Computed values

According to r2SCAN+rVV10, the reaction Al* + F* + Htfac(g) → Al(tfac)* + HF(g) (tfac = trifluoroacetylacetonate) at the added Al atom (originally bonded to 5 F) on α-AlF3 (01-12) surface with one additional AlF3 unit on it (simulation cell with a 1.92 nm² cross-section parallel to the surface) (remark: not checked against measurements; a state may be metastable) has a reaction energy of ligand uptake of -0.55 eV.
At the r2SCAN level, an O atom (neighbours Ga at 1.93 Å (which has 4 O), Ga at 1.96 Å (3 O), Ga at 2.05 Å (4 O), In at 2.31 Å (5 O); 3.44 Å from the defect) at an O vacancy holding one H (charge 0; as H on metal; the missing O was bonded to 2 In and 2 Ga; nearest metals Ga at 1.7 Å, Ga at 2.3 Å, In at 2.4 Å, In at 2.6 Å and Ga at 3.6 Å) in In-Ga-O in the amorphous phase (In:Ga at. ratio 1:2) (remark: a learned potential made the glass; it may ionize in a larger cell; this form is never the stable one in HSE06) shows an integrated s spin density within the atom's PAW sphere of 0.009 electrons and a p component of the local spin magnetization in the PAW sphere of 0.043 electrons.
According to TASK on r2SCAN geometries, rutile-phase GeO2 (space group P42/mnm) with 4.17% of the Ge atoms replaced by Ce (1.5×10²¹ cm⁻³) (neutral-dopant supercell, cell held at the pristine r2SCAN lattice, point symmetry mmm at the site, spin-orbit coupling omitted) (remark: not checked against measurements; another form is close in energy, and other methods may prefer it) has a conduction-band velocity normalised to the undoped value, after correction for supercell folding, at the energy to which one electron per dopant would fill the band of 0.92, a conduction-band spectral weight after unfolding, at the energy one electron per impurity atom would reach of 86 %, a relative Ce weight in conduction-band states at the one-electron-per-dopant filling level of 1.9 % and a pre-doping CB weight on the replaced atom at E_F for 1 e⁻ per dopant of 2.4 %.
According to LAK ΔSCF on r2SCAN geometries, a Ga atom (with a share of the trapped electrons; neighbours O at 1.89, 1.91 and 1.92 Å; nearest metal Zn at 2.68 Å; 1.46 Å from the defect) at an O vacancy (charge 0; the missing O was bonded to 1 Ga and 2 Zn; nearest metals Ga at 1.5 Å, Zn at 1.5 Å, Zn at 1.8 Å, Ga at 3.1 Å and Zn at 3.2 Å) in Ga-Zn-O in the amorphous phase (Ga:Zn at. ratio 1:5) (remark: not checked against measurements; a learned potential made the glass) has a Ga 2p binding energy relative to the average for gallium in the defect-free film of -0.12 eV.
At the r2SCAN+rVV10//rev-vdW-DF2 level, Ru(acac)2(CO)2* ⟶ Ru(CH3C(O)CHC(CH2)O)(acac)(CO)2* + H* over Ru(10-15) at a precoverage of 10.6 B nm⁻² (1.69 nm² cell, acac: acetylacetonate) (remark: the same calculation in rev-vdW-DF2 missed its lab check on clean surfaces' barriers; the search may have missed a lower arrangement of the layer; the clean surface was searched harder than the layer; it binds differently on the clean surface) shows a transition-state energy relative to that on the clean surface, both referenced to the gas phase of 1.02 eV.
According to harmonic transition-state theory on r2SCAN+rVV10//rev-vdW-DF2, H2O* → OH* + H* on Mo(321) precovered with 3.6 N(CH3)2/nm² (1.11 nm² of surface per periodic cell) (remark: the same calculation in rev-vdW-DF2 missed its lab check on clean surfaces' barriers) has a log10 k_fwd (s⁻¹) at 200 °C of 11.0, a log10 k_fwd (s⁻¹) at 300 °C of 11.3, a log10 k_fwd (s⁻¹) at 400 °C of 11.6 and a log10(k_rev/s⁻¹) at 300 °C, per site at unit coverages of -7.1.
At the DD-r2SCAN level, a defect pair of a S-on-C substitution and a C vacancy defect in 4H-silicon carbide (lowest-energy configuration for each charge state) (remark: not checked against measurements) shows a P_min (q = +1, E_F at VBM), lowest principal value of the elastic dipole tensor P_ij (P > 0 for expansion) of -5.9 eV, a middle eigenvalue of the elastic dipole tensor, charge state +1, E_F at the valence band maximum (positive for lattice expansion) of 15.4 eV and a largest principal value of the elastic dipole tensor in charge state +1 with the Fermi level at the VBM (positive for lattice expansion) of 23.3 eV.
According to RPBE, a dangling bond of Si3≡C• type near the SiO2 interface with both polar faces of 4H-SiC (model 2) (0.8 Å into the 4H-SiC from interface 2, the C face, (000-1), of 4H-SiC against SiO2, total charge 0, reaction: C• + H2 → C-H + H) (remark: one path at one site in one model; the start is hardly a minimum; the same calculation in HSE06 missed its lab check) has an E_FS − E_IS of -0.04 eV.
According to PBEsol on HSE06 geometries, Pd on Zn's site in wurtzite ZnO (P63mc) (charge +1, spin 3/2, about C3v symmetry, nucleus: Zn with 4 O at 1.95 to 2.01 Å, 3.3 Å from the atom with the most spin, mean of 6 alike) has a zinc-67 nuclear quadrupole coupling constant (NQCC) of 10.1 MHz and a Voronoi spin population of the atom of 0.013 electrons.
According to r2SCAN, a vacancy of Zn next to a vacancy of Zn in zinc-blende ZnS (F-43m) (charge -2) has a Bader atomic charge at a single S site (distance to defect centre: 3.9 Å) of -0.90 e, a mean Bader charge on 2 Zn atoms at 4.2 Å from the defect centre of 0.92 e, a mean Bader charge on 2 Zn atoms at 4.9 Å from the defect centre of 0.93 e, a mean Bader charge on 2 Zn atoms at 5.0 Å from the defect centre of 0.93 e, a Bader atomic charge at a single Zn site (distance to defect centre: 5.6 Å) of 0.93 e and a Bader atomic charge at a single Zn site (distance to defect centre: 6.0 Å) of 0.91 e.
At the HSE06 on r2SCAN geometries level, a Zn atom (neighbours O at 1.96, 2.00 and 2.01 Å; H at 1.60 Å; nearest metal Zn at 2.73 Å; 1.6 Å from the defect) at an O vacancy holding one H (charge -1; as H on metal; the missing O was bonded to 1 Ga and 2 Zn; nearest metals Zn at 1.6 Å, Ga at 1.7 Å, Zn at 2.1 Å, Zn at 3.2 Å and Ga at 3.3 Å) in In-Ga-Zn oxide (amorphous, 1:1:2 metal atomic ratio) (remark: such values missed their lab check; a learned potential made the glass; it may ionize in a larger cell; metals trap two of the electrons, and in HSE06 such forms are almost never as stable as charge +1) shows a zinc-67 quadrupolar coupling C_Q of -20.2 MHz and an asymmetry η_Q of the quadrupole coupling tensor of 0.63.
According to r2SCAN, a Zn atom (bonded to 4 O; 3.78 Å from the defect) at an O vacancy (charge +2; the missing O was bonded to 4 Zn; nearest metals Zn at 1.9 Å, Zn at 1.9 Å, Zn at 2.1 Å, Zn at 2.3 Å and Zn at 3.4 Å) in In-Zn-O in the amorphous phase (In:Zn at. ratio 1:5) (remark: not checked against measurements; a learned potential made the glass; includes a lasting rearrangement of the glass; without the cell's charged background, about 0.2 eV higher per unit of positive charge; with the core hole its sign may differ) has a Zn 1s BE shift (initial state only) vs. mean Zn BE of the defect-free film of 0.41 eV and a ΔE_B(Zn 1s, initial state) with respect to the same site in the defect-free cell of 0.29 eV.
At the HSE06 ΔSCF on HSE06+D3(BJ) geometries level, a Hf atom (bonded to 6 O at 2.05 to 2.23 Å; 2.4 Å from the defect's centre; 5.6 Å into the amorphous HfO2 from the interface) at an O vacancy (charge +2; 6.2 Å into the amorphous HfO2 from the interface) in a stack of amorphous HfO2 on monolayer WS2 (remark: atoms' shifts narrowly missed their lab check; one small model of the interface; includes a wider rearrangement of the stack; the frozen core made Hf's shifts 21% too large in test molecules) shows a Hf 4f core-level shift with respect to the mean binding energy in the interior of a-HfO2 without the defect of 1.00 eV.
According to HSE06-D3(BJ)//r2SCAN+rVV10, the reaction Sn* + F* + HBr(g) → SnBr* + HF(g) at a top Sn atom (originally bonded to 6 F) on SnF4(001) (1.65 nm² cell) (remark: not checked against measurements) has a reaction energy of ligand uptake of -0.65 eV.
According to rev-vdW-DF2 on r2SCAN+rVV10 geometries, one HCl molecule in TiSi2O6 (amorphous) (most stable location in one simulation box, center-to-nearest-atom distance in undisturbed glass: 3.12 Å, shortest contact: H···O 2.18 Å) (remark: not checked against measurements; a learned potential made the glass; bonds of the glass change; for the intact gas, which may also react with the glass; counted from a lower form of the glass) has an E_sol (vs. free gas, < 0 if bound) of -0.37 eV.
At the transition-state theory on r2SCAN+rVV10 level, the reaction Si-CH3 + HBr → Si-Br + CH4 of one molecule with one Si-CH3 bond in organosilicate glass (SiCOH) with CH3/Si = 1 (Si22C22O33H66 model) (single typical site: bond length 1.84 Å, Si under attack with 3 O and 1 C neighbors, departing C with 3 H and 1 Si neighbors and angles to the bond of 109°, 112° and 112°) (remark: not checked against measurements; the glass is a bond-switching model; no tunnelling or back reaction) shows a log10 prefactor (s⁻¹, incl. ZPE term, 25 °C) of 11.9, a base-10 logarithm of the unimolecular rate constant in s⁻¹ for reaction of the pre-reactive complex at 400 °C of -2.3, a log₁₀ k_eff (effective rate per bond in s⁻¹, equilibrium with 1 bar gas, 400 °C) of -6.1, a log10 prefactor (s⁻¹, incl. ZPE term, 400 °C) of 12.3, a base-10 logarithm of the unimolecular rate constant in s⁻¹ for reaction of the pre-reactive complex at 900 °C of 4.0 and a log₁₀ k_eff (effective rate per bond in s⁻¹, equilibrium with 1 bar gas, 900 °C) of -1.0.